First-principles data

Calculations on Pt2NiSi3 (R3m) (-3% biaxial strain in the (11-20) plane) with DFT (PBEsol) yield a density of states within about 0.2 eV of the Fermi level of 0.450 states/eV per atom, an energy relative to the unstrained cell of 13.58 meV/atom and a mean in-plane stress, positive in tension of -4.594 GPa.
Calculations on orthorhombic ZnPb$_{3}$S$_{3}$Se (Pmmm) with PET-MAD-S 1.6 (machine-learned potential) yield a volume of 25 Å³/atom.
Calculations on monoclinic Mg$_{2}$MnIBr$_{5}$ (Cm) (ferromagnetic) with PBEsol+SOC yield a net moment of 0.6 μB/atom.
Calculations on MoIrCo (P21/m) with DFT (r2SCAN) yield a mean distance from the Co site to its 12 nearest neighbours of 2.639 Å.
With DFT-LDA, we obtain for KAuS2O8 (P-1) (remark: doubtful) a hole mass (harmonic mean over directions) of 2.742 m_e.
With rVV10, we obtain for C28H24N2O4S4 (P-1) (at 2 GPa) (remark: doubtful: the cell isn't fully relaxed) a lowest optical phonon at the zone centre (negative if imaginary) of 56.70 cm⁻¹.
Calculations on orthorhombic PdCrO$_{4}$ (Cmmm) (↑↑↓) with DFT (r2SCAN) yield a density of states within about 0.4 eV of the Fermi level of 0.288 states/eV per atom, a spin polarisation near the Fermi level of 36.75 % and a largest spin moment on one atom of 1.995 μB.
With DFT-LDA, we obtain for tetragonal Ba$_{2}$Ag$_{3}$Se$_{2}$S$_{2}$ (I4/mmm) (remark: doubtful: it includes the strain energy of another functional's geometry) an energy of formation of -1.0 eV/atom.
With DFT (PBEsol), we obtain for UPdAs2 (P4/nmm) an energy of formation of -0.6 eV/atom.
Calculations on tetragonal Hf$_{2}$MoCo$_{6}$Al$_{3}$ (P4/mmm) (biaxial ε$_{∥}$ = +3.6%, (001) plane) with BEEF-vdW yield a calculated band gap of 0.0 eV.
With SCAN, we obtain for trigonal Fe$_{5}$Pb (P$\bar{3}$m1) a density of states within about 0.2 eV of the Fermi level of 0.537 states/eV per atom, a spin polarisation near the Fermi level of -33.80 % and a largest spin moment on one atom of 2.860 μB.
With BLYP, we obtain for B2 MgY (Pm$\bar{3}$m) an elastic constant C44 of 39.31 GPa, a Poisson's ratio (Hill average) of 0.282, a longitudinal speed of sound in a polycrystal of 4.600 km/s, a transverse speed of sound in a polycrystal of 2.534 km/s and an elastic Debye temperature of 276.9 K. Measurements on it find a C44 of 39 GPa.
With SCAN+rVV10, we obtain for cubic perovskite BaNbO3 (Pm-3m) (+1% biaxial strain in the (111) plane, other dimensions held) a density of states within about 0.2 eV of the Fermi level of 0.257 states/eV per atom, an energy relative to the unstrained cell of 3.395 meV/atom and a mean in-plane stress, positive in tension of 4.223 GPa.
With HSEsol, we obtain for monoclinic Ca$_{5}$B$_{3}$O$_{9}$F (Cm) (shear strain of +6.75% between the [100] and [010] directions) a calculated band gap of 5.9 eV.
Calculations on tetragonal La$_{2}$LuAlO$_{6}$ (I4/m) with DFT (r2SCAN) yield a volume of 13 Å³/atom.
Calculations on trigonal Ti$_{2}$SiMoC$_{4}$ (P3m1) (biaxial ε$_{∥}$ = -1%, (0001) plane) with DFT-LDA yield a density of states within about 0.4 eV of the Fermi level of 0.391 states/eV per atom.
With DFT (PBEsol), we obtain for cubic YIn$_{3}$N$_{4}$ (Pm$\bar{3}$m) (keeping the ScIn$_{3}$N$_{4}$ lattice) a longitudinal speed of sound in a polycrystal of 6.898 km/s, a transverse speed of sound in a polycrystal of 3.889 km/s and an elastic Debye temperature of 559.4 K.
Calculations on monoclinic LuCoGaO$_{4}$ (Cm) with DFT (r2SCAN) yield a lattice constant a of 5.875 Å, a lattice constant b of 3.388 Å, a lattice constant c of 8.610 Å, a density of 7.319 g/cm³, a mean distance to the nearest neighbour of 1.981 Å and a β of the conventional cell of 103.3 °.
Calculations on tetragonal LaPdGa$_{2}$Si (I4mm) with BLYP yield a density of states within about 0.2 eV of the Fermi level of 0.374 states/eV per atom.
Calculations on orthorhombic Ta$_{2}$Nb$_{3}$Hg (Cmmm) with DFT (r2SCAN) yield a density of states within about 0.2 eV of the Fermi level of 0.941 states/eV per atom, a shear modulus (Hill average) of 55.75 GPa, a Young's modulus (Hill average) of 151.4 GPa, a Poisson's ratio (Hill average) of 0.358, a longitudinal speed of sound in a polycrystal of 4.441 km/s and a transverse speed of sound in a polycrystal of 2.090 km/s.
Calculations on BeCd3S2Se2 (R3m) (on the lattice of BeZn3S2Se2) with hybrid DFT (HSE06) yield a calculated band gap of 2.5 eV.
Calculations on monoclinic TiZn$_{2}$Al$_{5}$ (C2/m) with optPBE-vdW yield a density of states within about 0.2 eV of the Fermi level of 0.333 states/eV per atom.
With PET-MAD-S 1.6 (machine-learned potential), we obtain for hexagonal ordered Sn$_{2}$NTe$_{0.5}$Se$_{0.5}$ (P$\bar{6}$m2) (remark: without LO-TO splitting) a top optical phonon of 237 cm-1.
With CAM-B3LYP, we obtain for orthorhombic LiTaS$_{3}$ (Pnma) a calculated band gap of 4.1 eV.